Calculated properties

Crystal & Space group & System & Functional & Result \\
\hline
paratellurite (tellurium dioxide) & - & oxygen-site bromine (BrO), 1 in 16 & DD-r2SCANH & calculated energy gap between occupied and unoccupied states 2.007 eV; net μ$_{spin}$ per cell 1 Bohr magnetons; highest spin magnetic moment among all atomic sites 0.575 Bohr magnetons \\
Ag2Cu3Al2 & R3m & - & vdW-DF3-opt2 & near-Fermi-level density of states (DOS, window half-width ≈ 0.4 eV) 0.314 states/eV per atom \\
W$_5$Ag$_2$ & C2/m & - & PET-OMAD-S (machine-learned potential) & atomic volume 15.9 Å³ per atom \\
LaRh$_2$ZnSi & P4/nmm & - & r2SCAN meta-GGA & lattice parameter a 4.110 Å; cell parameter along the c axis 10.59 Å \\
CeRuSn & C2/m & (010) surface plane, 4.8 Å film & DFT (PBEsol) & work function φ 4.01 eV \\
Ta3Te2 & I4/mmm & - & r2SCAN+D3(BJ) & lattice parameter a 3.469 Å; cell parameter along the c axis 18.38 Å; theoretical density 11.99 g/cm³; average nearest-neighbor distance ⟨d$_{NN}$⟩ 2.876 Å; average layer spacing d$_{avg}$ 9.188 Å \\
YbFe$_2$Ge$_2$ & I4/mmm & (100) surface plane, 5.8 Å film & r2SCAN meta-GGA & work function φ 4.02 eV \\
Mg$_5$La$_2$Y & I4/mmm & (110) surface plane, 12.9 Å film & r2SCAN meta-GGA & surface energy 0.88 J/m2 \\
Mg3RuRh2Sn3 & P-62m & (10-10) surface, 19.5 Å film & r2SCAN meta-GGA & surface energy 1.32 J/m2 \\
SrPdF$_6$ & R-3m & (11-20) surface plane, 7.3 Å film & HISS & electron affinity 5.81 eV \\
orthorhombic AgCNS & - & silver-site titanium (TiAg), 1 in 8 & DFT (PBEsol) & ΔE$_{sub}$ -0.15 eV \\
Mg$_5$Sc$_6$Al & Cmmm & magnesium-site silver (AgMg) (next to 6 Mg and 8 Sc), 1 in 15 & r2SCAN meta-GGA & lattice parameter a 5.009 Å; b-axis length 15.05 Å; cell parameter along the c axis 7.076 Å; mean dopant–neighbour distance over the 14 closest atoms 3.275 Å; volume change per atom -1.063 % \\